DFT results

We ran r²SCAN-D4//ωB97X-D3(BJ) on the gas-phase dissociation MoCl5(NHMe) → MoCl4(NHMe) + Cl (remark: not checked against measurements) and found that its dissociation energy at 0 K is 1.64 eV. When the gas-phase dissociation SiI(NMe2) → Si(NMe2) + I is calculated with B2GP-PLYP-D3(BJ)//ωB97X-D3(BJ) (remark: not checked against measurements), the dissociation energy at 0 K is 3.01 eV. We ran B2GP-PLYP-D3(BJ)//ωB97X-D3(BJ) on the gas-phase dissociation Me2CO → CH3C(O)CH2 + H (parent molecule: acetone) (remark: not checked against measurements) and found that its dissociation energy at 0 K is 4.04 eV. We ran CCSD(T)//ωB97X-D3(BJ) on the gas-phase dissociation nPrCHO → CH3CH2CHCHO + H (parent molecule: butanal) (remark: not checked against measurements) and found that its dissociation energy at 0 K is 3.85 eV. We ran CCSD(T)//ωB97X-D3(BJ) on gas-phase CF3CH2OH fragmenting into CF3CHOH and atomic hydrogen (parent molecule: 2,2,2-trifluoroethanol) (remark: not checked against measurements) and found that its dissociation energy at 0 K is 4.11 eV. We ran B2GP-PLYP-D3(BJ)//ωB97X-D3(BJ) on gas-phase TiHF2 fragmenting into TiF2 and atomic hydrogen (remark: not checked against measurements) and found that its dissociation energy at 0 K is 2.68 eV. We ran PBE0-D3(BJ)//ωB97X-D3(BJ) on bond breaking in a free WCl molecule to give neutral W and Cl atoms (remark: not checked against measurements; a ground state's spin is unsure) and found that its dissociation energy at 0 K is 4.18 eV. When gas-phase GeH3Cl fragmenting into GeH2Cl and atomic hydrogen is calculated with B2GP-PLYP-D3(BJ)//ωB97X-D3(BJ) (remark: not checked against measurements), the dissociation energy at 0 K is 3.45 eV. We ran PBE0-D3(BJ)//ωB97X-D3(BJ) on the gas-phase dissociation CrMe → Cr + CH3 (remark: not checked against measurements) and found that its dissociation energy at 0 K is 1.87 eV. We ran ωB97M-V//ωB97X-D3(BJ) on the gas-phase dissociation FeI(CO)3 → Fe(CO)3 + I (remark: not checked against measurements; a ground state's spin is unsure) and found that its dissociation energy at 0 K is 2.49 eV. When gas-phase MoOCl fragmenting into MoO and atomic chlorine is calculated with CCSD(T)//ωB97X-D3(BJ) (remark: not checked against measurements; some of this molecule's thresholds have a large triples correction), the dissociation energy at 0 K is 4.75 eV. We ran B2GP-PLYP-D3(BJ)//ωB97X-D3(BJ) on the reaction IrF2(OH)(g) → IrF2(g) + OH(g) (remark: not checked against measurements) and found that its dissociation energy at 0 K is 2.60 eV.